We ran PET-MAD-S 1.6+D3(BJ) (machine-learned potential) on a neutral missing sulfur atom (v_S) in rhombohedral cadmium sulphide (CdS) in R3m (under -0.75% of biaxial strain in the (111) plane, 32-atom cell, Cd-rich) and found that its formation enthalpy is 1.3 eV.

When a neutral missing zirconium atom (v_Zr) in orthorhombic ZrTiN in Cmmm (24-atom cell, from the pure elements) is calculated with PBEsol, the formation enthalpy is 4.2 eV.

When a neutral missing sulfur atom (v_S) in 1T-PtSSe (27-atom cell, from the pure elements) is calculated with r²SCAN (remark: doubtful: it includes the strain energy of another functional's geometry), the formation enthalpy is 1.8 eV.

When a neutral missing zinc atom (v_Zn) in wurtzite zinc telluride in P63mc (36-atom cell, Zn-rich) is calculated with PBE (remark: doubtful: it includes the strain energy of another functional's geometry), the formation enthalpy is 1.8 eV.